With ωB97X-D3(BJ), we obtain for gaseous NbCl5(py)⁻ (doublet, anion of: pentachloro(pyridine)niobium) a highest Hirshfeld spin population on one Cl atom of 0.06 and a Hirshfeld spin population on the pyridine ligand of 0.03.